DFT results

intermetallic Au2AlSn in P-6m2, hexagonal; LDA; formation energy: -0.28 eV atom⁻¹
mercury zinc telluride (Hg2ZnTe3) in I-4m2, tetragonal; PET-OMat-S+D3(BJ) (machine-learned potential); formation energy: -0.17 eV atom⁻¹
platinum palladium silicide (Pt3PdSi4) in Pm, monoclinic; r²SCAN+rVV10 (remark: doubtful: it includes the strain energy of another functional's geometry); formation energy: -0.66 eV atom⁻¹
GaIn2Sb3 in Cc; SevenNet-l3i5+D3(BJ) (machine-learned potential); formation energy: -0.06 eV atom⁻¹